Calculated properties

[BEEF-vdW] LiIrTe2 in P-3m1, sheared by +4.5% between the [11-20] and [1-100] axes: lowest q = 0 optical phonon frequency ν_opt (minus sign if imaginary) = 133.9 1/cm